With r²SCAN+rVV10, we obtain for AgGa2Br8 (C2/m) a net magnetization of 0.00 μ_B/atom.
Calculations on orthorhombic HfCrB4 (Cmmm, No. 65) with r2SCAN yield a net magnetization of 0.00 μ_B/atom.
Calculations on triclinic Mn2WSe4 (P1, No. 1) with r2SCAN yield a net magnetization of 0.00 μ_B/atom.
Calculations on NiAs-type VP with r2SCAN yield a net magnetization of 0.00 μ_B/atom.
With r²SCAN+U+rVV10, we obtain for rhombohedral CsZn2MnI8 (R-3, No. 148) a net magnetization of 0.34 μ_B/atom.
With r²SCAN+rVV10, we obtain for orthorhombic Ba2MnHfSe5 (Cmc21, No. 36) a net magnetization of 0.00 μ_B/atom.
With r2SCAN, we obtain for orthorhombic Y2CoSi (Amm2, No. 38) a net magnetization of 0.22 μ_B/atom.
Calculations on rhombohedral BaMnIn2I6 (R3, No. 146) with r²SCAN+U+rVV10 yield a net magnetization of 0.00 μ_B/atom.
Calculations on hexagonal TiAuAl (P63/mmc, No. 194) with r2SCAN yield a net magnetization of 0.00 μ_B/atom.
With r2SCAN, we obtain for tetragonal CaMn4Sn6 (I-42m, No. 121) a net magnetization of 0.00 μ_B/atom.
Calculations on Ti2FeGe2 (C2/m) with r2SCAN yield a net magnetization of 0.00 μ_B/atom.
With r²SCAN+rVV10, we obtain for Bi2MgMnSe4Br2 (C2/m) a net magnetization of 0.00 μ_B/atom.
With r2SCAN, we obtain for orthorhombic Pd14CuTe (Amm2, No. 38) a net magnetization of 0.16 μ_B/atom.
Calculations on monoclinic Ca5MnS6 (C2/m, No. 12) with r2SCAN yield a net magnetization of 0.00 μ_B/atom.
Calculations on monoclinic CdNiPuO6 (C2/c, No. 15) with r²SCAN+U yield a net magnetization of 0.00 μ_B/atom.
Calculations on ZrTiFe2 (P4/mmm) with r2SCAN yield a net magnetization of 0.37 μ_B/atom.
With r2SCAN, we obtain for orthorhombic NbCoRh (Cmcm, No. 63) a net magnetization of 0.00 μ_B/atom.
With r2SCAN, we obtain for orthorhombic NiRuRh2 (Pmmm, No. 47) a net magnetization of 0.00 μ_B/atom.
With r2SCAN, we obtain for tetragonal CoRhP (P4/nmm, No. 129) a net magnetization of 0.00 μ_B/atom.
With r2SCAN, we obtain for monoclinic FeHC5O4 (C2/m, No. 12) a net magnetization of 0.36 μ_B/atom.
With r²SCAN+U+rVV10, we obtain for rhombohedral AgVI3 (R-3, No. 148) a net magnetization of 0.60 μ_B/atom.
Calculations on monoclinic Fe2Pd4Pt3 (C2/m, No. 12) with r2SCAN yield a net magnetization of 1.01 μ_B/atom.
Calculations on hexagonal Ni5Ir (P-62m, No. 189) with r2SCAN yield a net magnetization of 0.77 μ_B/atom.
With r2SCAN, we obtain for NbV2Ga2 (C2/m) a net magnetization of 0.00 μ_B/atom.